First-principles data

| formula | symmetry | theory | DOS at the Fermi level [per eV per atom] |
|---|---|---|---|
| cubic LaYbZn2 | Fm-3m, cubic | DFT (r2SCAN) | 0.83 |
| monoclinic Cu3Ag | P2_1/m, monoclinic | DFT (r2SCAN) | 0.30 |
| tetragonal V2RhAu | P4/mmm, tetragonal | DFT (r2SCAN) | 0.83 |
| HfAuZn3 | Pnma | DFT (r2SCAN) | 0.38 |
| rhombohedral Ti7Sn4 | R-3m, rhombohedral | DFT (r2SCAN) | 0.54 |
| cubic LaCu3Pd4O12 | Im-3, cubic | r2SCAN+U | 0.24 |
| Au2PoS | Cm | r2SCAN+rVV10 | 0.14 |
| orthorhombic V6MoMn5 | Immm, orthorhombic | DFT (r2SCAN) | 0.48 |
| tetragonal Nb9Pt4Ga | I4/mcm, tetragonal | DFT (r2SCAN) | 0.73 |
| Ni4Ga3Si | R3 | DFT (r2SCAN) | 0.24 |
| monoclinic Pt5Zn | C2/m, monoclinic | DFT (r2SCAN) | 0.94 |
| orthorhombic PtCu6Au5 | Immm, orthorhombic | DFT (r2SCAN) | 0.24 |
| rhombohedral La5Y3S8 | R-3m, rhombohedral | DFT (r2SCAN) | 0.50 |
| tetragonal CoPt5P | P4/mmm, tetragonal | DFT (r2SCAN) | 0.43 |
| monoclinic Ti6Ir5Zn | C2/m, monoclinic | DFT (r2SCAN) | 0.42 |
| monoclinic TlAg2RuBr8 | P2/m, monoclinic | r2SCAN+rVV10 | 0.27 |
| orthorhombic TaH (tantalum monohydride) | Cccm, orthorhombic | DFT (r2SCAN) | 0.21 |
| monoclinic Sc6GeTe3S2 | C2/m, monoclinic | DFT (r2SCAN) | 0.49 |
| tetragonal V6FeCo | P4/mmm, tetragonal | DFT (r2SCAN) | 0.53 |
| rhombohedral HgCdTeSe | R3m, rhombohedral | r2SCAN+rVV10 | 0.003 |
| hexagonal Ta4InGeC2 | P-6m2, hexagonal | DFT (r2SCAN) | 0.36 |
| orthorhombic Ca3La3Sn4 | Amm2, orthorhombic | DFT (r2SCAN) | 0.38 |
| monoclinic MnCu6Ge2 | C2/m, monoclinic | DFT (r2SCAN) | 0.32 |
| tetragonal Sc5PtZn4 | P4/mmm, tetragonal | DFT (r2SCAN) | 0.67 |
| Rb4UNp3S8 | R-3m | r2SCAN+rVV10 | 0.049 |
| cubic Mg6Sb2N | Fm-3m, cubic | DFT (r2SCAN) | 0.50 |
| monoclinic CrRhTe4 | P2/m, monoclinic | r2SCAN+rVV10 | 0.49 |
| tetragonal HfZrNb2Ge2 | I4mm, tetragonal | DFT (r2SCAN) | 0.45 |
| TiVN2 | P4/mmm | DFT (r2SCAN) | 0.34 |
| orthorhombic SrSnSb | Cmcm, orthorhombic | r2SCAN+rVV10 | 0.60 |
| tetragonal V2Pd9Te | P4/mmm, tetragonal | DFT (r2SCAN) | 0.57 |
| hexagonal ScNi2In | P6_3/mmc, hexagonal | DFT (r2SCAN) | 0.66 |